Task: estimate the r²SCAN + SOC + a Boltzmann size-effect model result for cubic InPtLi₂ (space group F4̄3m, #216) (Fuchs–Sondheimer p = 0, no grain-boundary scattering, averaged over orientations) (remark: not checked against measurements; its bulk resistivity comes from a calculation that missed its lab check).
Answer: electrical resistivity as a 5 nm thin film at 295 K 18.5 μΩ-cm, electrical resistivity as a 10 nm thin film at 295 K 14.0 μΩ-cm, electrical resistivity as a 20 nm thin film at 295 K 11.7 μΩ-cm and electrical resistivity as a 50 nm thin film at 295 K 10.2 μΩ-cm

Q: What does rev-vdW-DF2//r²SCAN+rVV10 give for the reaction O-H* + MoCl5 → O-MoCl4* + HCl at a full inhibitor layer of CF3C2H4SH (bound by CF3C2H4SH + OH* → C3H4SF3* + H2O; 2.7 per nm²) on a-Al₂O₃ with an OH site density of 7.2 sites/nm² (A = 1.11 nm² per cell) (remark: not checked against measurements; one patch of a glass that a learned potential made; other bonds change too; the slab has a lower form)?
A: The reaction energy from the separated reactants to the separated products is -0.36 eV.

Q: What does ωB97M-V//ωB97X-D3(BJ) give for gaseous Sb(SiMe3)2 (name: bis(trimethylsilyl)antimony) (remark: a ground state's spin is unsure)?
A: The energy of the relaxed cation relative to the cation at the neutral geometry is -0.38 eV.

Task: estimate the ωB97M(2) with measured sublimation enthalpies result for the ruthenium growth reaction RuF₅(gas) + 5/2 SiH(CH₃)₃(gas) → Ru(solid) + 5/2 SiF(CH₃)₃(gas) + 5/2 HF(gas) (remark: the same calculation in ωB97M-V missed its lab check).
Answer: ΔH_298K for the reaction -9.15 eV

Task: estimate the PBE0-D3(BJ)//ωB97X-D3(BJ) result for the gas-phase ion-pair formation e⁻ + SeO2Br2 → SeOBr2⁺ + O⁻ + e⁻ (remark: not checked against measurements).
Answer: 0 K thermochemical threshold energy 11.11 eV

Q: What does r²SCAN+rVV10 give for the ligand transfer F* + AlCl(CH3)2 → CH3* + AlFCl(CH3), which hands CH3 to a top Al atom (originally bonded to 6 F) on alpha-AlF₃ (011̄2), 6-fold coordinated site (surface area of 1.92 nm² per cell) (remark: this method missed its lab check on barriers; a higher saddle may lie on the way; a lower path may exist; the barrier may be largely the molecule's release from another site; the saddle may be that of another motion)?
A: The activation energy Ea, referenced to the adsorbed state is 1.45 eV, the transition state energy with respect to the separated reactants is -0.78 eV, the activation energy of the reverse reaction, measured from the adsorbed products is 1.95 eV and the Ea,overall (largest rise from any state to a later one, incl. desorption) is 2.88 eV.

Task: estimate the HSE06 result for a Si vacancy near the interface of pseudomorphic Si0.75Ge0.25 on Si(001) (0.7 Å into the Si from interface 1, at a site bonded to 4 Si) (remark: one site in one model; this method missed its lab check).
Answer: A_iso(29Si) of the atom with the highest spin population, q = -1 -365.5 MHz

Q: What does binary-encounter-Bethe (BEB) theory on Hartree-Fock orbitals with an ωB97M-V threshold give for gaseous AlCl(NH2) (name: amidochloroaluminium) (remark: not checked against measurements)?
A: The total electron impact ionisation cross-section at 70 eV is 8.78 Å², the total electron impact ionisation cross-section at 100 eV is 8.32 Å², the total electron impact ionisation cross-section at 200 eV is 6.36 Å², the total electron impact ionisation cross-section at 500 eV is 3.63 Å² and the total electron impact ionisation cross-section at 1000 eV is 2.17 Å².

Q: What does ωB97M-V//r²SCAN+rVV10 give for SiHMe3 adsorbed on 4H-SiC(0001), with one OH on each top Si atom (adsorbed without dissociation, 1.02/nm²) (remark: not checked against measurements; an idealized termination)?
A: The adsorption energy (negative if bound) is -0.38 eV.

Task: estimate the r²SCAN+rVV10 result for an unsupported 2-cation-layer HfO₂ (1̄11) slab cleaved from the monoclinic P21/c phase (bare surfaces) (remark: not checked against measurements).
Answer: mean metal–ligand bond distance ⟨d⟩ in metal layer 1 numbered from the surface and averaged over the two faces 2.107 Å

Q: What does r²SCAN+rVV10 give for wurtzite AlN co-doped with Mg (8.33% of cation sites) and Hf (8.33% of cation sites) ((0001)-oriented film at +3% biaxial strain, single Al₄₀Mg₄Hf₄N₄₈ special quasirandom structure, monodomain)?
A: The clamped-ion term e33^(0) is -0.25 C/m2, the internal-relaxation part of the piezoelectric stress coefficient e33 is 3.02 C/m2 and the clamped-ion elastic modulus C33 is 381 GPa.

Q: What does scalar-relativistic PBE0 give for an isolated pair of neutral Cl and Rh atoms (lowest electronic state found, relative to the separate atoms) (remark: not checked against measurements)?
A: The interatomic potential at 0.6 Å is 792.6 eV, the interatomic potential at 0.7 Å is 479.9 eV, the interatomic potential at 0.8 Å is 289.4 eV, the interatomic potential at 0.9 Å is 172.1 eV, the interatomic potential at 1 Å is 104.0 eV and the interatomic potential at 1.1 Å is 63.71 eV.